{"compound": "tantalum (Ta)", "space_group": "Im-3m", "system": "isolated [111] nanowire with a diameter of 0.57 nm, made, 4 atoms/cell", "method": "r2SCAN meta-GGA", "remark": "partly reconstructed from the ideal cut; magnetic here, unlike the bulk, perhaps spuriously", "largest atomic moment, m_max [μB]": 0.26, "min. on-site moment μ_min (negative if antiparallel to μ_max) [μB]": 0.10, "summed site magnetic moments Σm_i per 4-atom cell [μB]": 0.71}
{"compound": "NbAs", "space_group": "I41md", "system": "free-standing 0.59 nm thick (001) film, 4 atomic layers, unlike faces with the top one Nb-terminated, with 8.3 H atoms/nm² adsorbed in an ordered layer on the top face", "method": "r2SCAN meta-GGA", "remark": "magnetic here, unlike the bulk, perhaps spuriously; functionals differ widely on its moments", "largest atomic moment, m_max [μB]": 0.54, "min. on-site moment μ_min (negative if antiparallel to μ_max) [μB]": -0.02, "summed site magnetic moments Σm_i per 5-atom cell [μB]": 0.59}